Relaxed structures from a DFT study of a recoiling N atom in BN (F-43m); bonded to 4 B, 184-atom cell at 0 K, 52° from pointing at a bonded neighbour, on a line that passes 0.2 Å from the N atom 3.6 Å ahead

They can include metastable forms, forms that only their symmetry keeps from distorting, and reference structures, such as a clean host or a free molecule. Many lattices were held, and may come from another functional. Learned potentials proposed many of the starting structures, and made any amorphous part.

A supercell after a recoil (92 B and 92 N atoms), relaxed in r2SCAN:
184
Lattice="-9.0221 3.6089 5.4133 1.8044 1.8044 10.8266 0 10.8266 3.6089" pbc="T T T"
B 0.04 1.853 1.853
N -0.805 0.899 2.691
N -2.62 2.71 2.707
N -0.79 4.518 2.675
B -1.725 1.814 3.612
B -3.518 3.634 3.628
B 0.085 3.617 3.601
B -1.674 5.413 3.568
B 0.087 7.208 3.599
N -2.511 4.519 4.433
N -4.447 2.745 4.542
N -0.794 2.697 4.497
N -4.405 6.285 4.539
N -0.791 6.321 4.493
N -2.606 8.127 4.507
N -0.801 9.938 4.509
B -7.129 5.499 5.324
B 0.085 1.792 5.417
B -5.544 3.591 5.386
B -1.671 3.594 5.395
B -3.299 5.438 5.39
B 0.098 5.416 5.404
B -5.323 7.206 5.415
B -1.666 7.252 5.412
B -3.519 9.018 5.407
B 0.09 9.019 5.412
B -1.719 10.827 5.409
N -2.506 2.631 6.323
N -5.072 4.514 6.305
N -3.762 4.514 6.319
N -0.79 4.512 6.311
N -6.357 6.376 6.31
N -2.505 6.392 6.305
N -4.424 8.11 6.309
N -0.787 8.146 6.313
N -6.224 9.925 6.306
N -2.617 9.925 6.311
N -4.425 11.738 6.317
B -3.296 3.586 7.242
B 0.097 3.607 7.213
B -5.542 5.434 7.229
B -1.663 5.433 7.233
B -3.512 7.196 7.193
B 0.105 7.227 7.218
B -7.18 7.259 7.203
B -8.934 9.038 7.197
B -5.325 9.018 7.21
B -1.718 9.022 7.216
B -7.127 10.827 7.209
B -3.523 10.833 7.214
B 0.076 10.825 7.228
B -5.329 12.648 7.227
B -7.125 3.532 7.295
N -0.78 2.694 8.132
N 0.993 4.514 8.117
N -8.052 6.314 8.112
N -4.445 6.28 8.078
N -0.782 6.33 8.129
N -6.236 8.121 8.108
N -2.62 8.116 8.116
N -8.028 9.928 8.106
N -4.424 9.926 8.113
N -0.82 9.923 8.118
N -6.237 11.73 8.115
N -2.62 11.734 8.114
N -6.353 4.517 8.172
N -2.499 4.504 8.194
B -5.321 3.62 9.004
B -3.51 5.394 8.996
B 0.102 5.421 9.028
B -5.326 7.202 9
B -1.715 7.22 9.019
B -7.126 9.025 9.012
B -3.524 9.019 9.013
B 0.089 9.022 9.02
B -5.326 10.834 9.015
B -1.72 10.824 9.022
B -7.182 12.594 9.02
B -3.515 12.655 9.04
B -1.661 3.61 9.06
B -7.18 5.407 9.055
N 1.009 2.706 9.937
N -8.056 4.504 9.943
N -4.421 4.511 9.909
N -6.237 6.312 9.918
N -2.616 6.316 9.916
N 0.994 6.325 9.925
N -8.026 8.121 9.913
N -4.426 8.114 9.911
N -0.815 8.124 9.921
N -6.225 9.928 9.917
N -2.624 9.925 9.919
N 0.999 9.915 9.919
N -8.055 11.708 9.917
N -4.425 11.741 9.918
N -0.792 11.698 9.926
N -6.357 13.478 9.915
N -0.775 4.511 9.953
B -3.516 3.609 10.819
B 0.1 3.607 10.84
B -5.325 5.411 10.813
B -1.712 5.415 10.827
B -7.129 7.217 10.816
B -3.522 7.214 10.815
B 0.086 7.226 10.824
B -5.324 9.021 10.816
B -1.721 9.023 10.822
B -7.129 10.825 10.82
B -3.521 10.832 10.822
B 0.095 10.809 10.818
B -5.323 12.649 10.812
B -1.669 12.589 10.826
N -6.229 4.507 11.716
N -2.618 4.514 11.726
N 1.01 4.501 11.73
N -8.035 6.312 11.716
N -4.425 6.315 11.721
N -0.812 6.317 11.729
N -6.227 8.123 11.72
N -2.621 8.119 11.723
N 0.986 8.13 11.72
N -8.022 9.928 11.725
N -4.422 9.925 11.722
N -0.816 9.921 11.723
N -6.223 11.736 11.723
N -2.61 11.722 11.729
N 0.991 11.719 11.719
N -8.054 13.535 11.731
N -4.403 13.566 11.694
B -1.718 3.614 12.633
B -7.141 5.412 12.607
B -3.525 5.416 12.63
B 0.084 5.424 12.635
B -5.33 7.219 12.617
B -1.72 7.222 12.633
B -7.126 9.025 12.623
B -3.52 9.021 12.626
B 0.08 9.023 12.623
B -5.319 10.832 12.622
B -1.718 10.82 12.629
B -7.116 12.624 12.638
B -3.514 12.642 12.616
B 0.093 12.617 12.622
N -4.436 4.516 13.526
N -6.26 6.316 13.498
N -2.624 6.318 13.538
N -4.424 8.121 13.53
N -0.809 8.121 13.523
N -6.225 9.93 13.526
N -2.615 9.918 13.534
N 0.985 9.922 13.523
N -8.021 11.735 13.531
N -4.416 11.734 13.523
N -0.809 11.726 13.53
N -6.22 13.534 13.522
N -2.605 13.532 13.537
B -5.382 5.42 14.388
B -7.14 7.22 14.416
B -3.522 7.211 14.444
B -5.318 9.037 14.416
B -1.712 9.011 14.442
B -7.122 10.832 14.432
B -3.516 10.828 14.428
B 0.082 10.82 14.422
B -5.317 12.634 14.427
B -1.716 12.629 14.435
B -7.129 14.431 14.431
N -4.557 6.313 15.273
N -6.259 8.129 15.325
N -4.419 9.923 15.327
N -6.22 11.732 15.328
N -2.615 11.728 15.335
N -4.42 13.535 15.331
N -0.809 13.533 15.34
B -7.137 9.042 16.236
B -5.322 10.834 16.229
B -7.126 12.63 16.232
B -3.518 12.635 16.237
B -5.325 14.435 16.231
N -6.248 9.955 17.127
N -6.226 13.533 17.134
B -7.146 14.424 18.026
N -6.257 15.337 18.94
B -7.181 16.188 19.795
